First-principles data

Within PBEsol, the fcc Cu Σ19(331)[1-10] STGB containing a solute Mn atom (area per solute atom of 1.11 nm²) (remark: only its sign in r2SCAN was checked against measurements) is found to have a free-surface minus interface segregation energy per solute atom (Rice-Wang, negative = embrittling), with the most stable site on either fracture surface of 0.20 eV.